YTi3N5 (Cmcm) | DFT (r2SCAN) | magnetic moment per atom: 0.00 μB per atom
johannsenite (CaMnSi₂O₆) | r²SCAN+U | magnetic moment per atom: 0.00 μB per atom
HfFeSi3 (Pnma) | DFT (r2SCAN) | magnetic moment per atom: 0.00 μB per atom
Ti₃Fe₄Ge (Im-3m, no. 229) | DFT (PBEsol) | magnetic moment per atom: 0.00 μB per atom